First-principles data

At the PET-OMat-S (machine-learned potential) level, Pd13Sn2 intermetallic [#2] shows a lowest q = 0 optical phonon frequency ν_opt (minus sign if imaginary) of 71.11 cm^-1.
According to PET-MAD-S 1.6 (machine-learned potential), zirconium tantalum carbide (ZrTa5C6) [#65] has a lowest q = 0 optical phonon frequency ν_opt (minus sign if imaginary) of 72.75 cm^-1.
At the DFT (PBEsol) level, TiAu2Zn2 [Cmcm] shows a lowest q = 0 optical phonon frequency ν_opt (minus sign if imaginary) of 43.90 cm^-1.
According to DFT (PBEsol), Rh8Sn intermetallic [#139] has a lowest q = 0 optical phonon frequency ν_opt (minus sign if imaginary) of 122.6 cm^-1.